a stack of MoS2, MoS2 and WS2 (bottom to top) in AbA CaC BcB stacking (sites lettered from the bottom, anions in capitals, strained to a common lattice) was studied in HSE06-D3(BJ) on r2SCAN+rVV10 geometries (remark: not checked against measurements), where its electrostatic potential step (vacuum above minus below) equals 124.0 mV and its out-of-plane 2D polarization (positive upward) equals 1.098 pC/m.
a parallel bilayer of MgCl2 on H-MoTe2 in AbA AbC stacking (stacking sequence read from the bottom up, capital letters denote anions, lattice-matched by strain) was studied in optB86b-vdW (remark: not checked against measurements), where its electrostatic potential step (vacuum above minus below) equals 108.0 mV.